DFT results

When the (101) surface of Ru2CoCuAl2 in P4/mmm (8.3 Å film) is calculated with HISS, the density of states within about 0.2 eV of the Fermi level is 0.478 states/eV per atom.

We ran PBEsol on the (100) surface of Hf2PdGe2 in P4/mbm (6.5 Å film) and found that its density of states within about 0.2 eV of the Fermi level is 0.435 states/eV per atom.